Simulation summary

crystal & space group & case & functional & remark & result & experiment \\
\hline
FeCoNi & P3m1 & - & r2SCAN+rVV10 & doubtful: it includes the strain energy of another functional's geometry & formation energy per atom 0.02 eV/atom & - \\
rhombohedral ordered CdSe$_{0.5}$Te$_{0.5}$ & R-3m & - & PBEsol & - & average volume per atom 24.4 Å^3/atom & - \\
Al$_{4}$N$_{3}$Cl$_{3}$ & - & two-dimensional crystal & HSE06@PBE & - & theoretical band gap 4.39 eV & - \\
orthorhombic AgBiTeCl$_{2}$ & Cmcm & - & r2SCAN+rVV10 & doubtful: it includes the strain energy of another functional's geometry & formation energy per atom -0.65 eV/atom & - \\
cubic SrF$_{2}$ & - & -0.5% biaxial strain in the (110) plane & r2SCAN & - & total (electronic + ionic) dielectric constant 6.5 & unstrained SrF2 (Fm-3m): static permittivity 6.2 \\
hexagonal TlIn$_{2}$ & P6/mmm & on the lattice of TlBi2 & r2SCAN & doubtful: differences from other cells or methods may come from unequal k-meshes, smearings or other settings; without LO-TO splitting & maximum zone-center phonon frequency (no LO-TO splitting) 67 1/cm & - \\
shandite Co$_{3}$InSnS$_{2}$ & - & - & GW (G₀W₀@PBE) & - & theoretical band gap 0.52 eV & - \\
FeO & Fm-3m & started as I4/mmm & r2SCAN & - & magnetization M 2.00 μB per atom & - \\
Zn2SeS & P-4m2 & +1% biaxial strain in the (001) plane & PBE+D3(BJ) & - & theoretical direct band gap 1.631 eV & - \\
MgSnO2 & P4mm & - & HSE06 & - & theoretical band gap 2.23 eV & - \\
L12 LaTl3 & Pm-3m & - & PET-OMAD-S (machine-learned potential) & - & formation energy per atom -0.34 eV/atom & formation enthalpy -181 kJ/mol (AuCu3 type, 298 K, calorimetry) \\
TiVO4 & - & sheet, -0.75% uniaxial strain in its plane, at right angles to a shortest lattice vector & PBE & - & WF 6.28 eV & - \\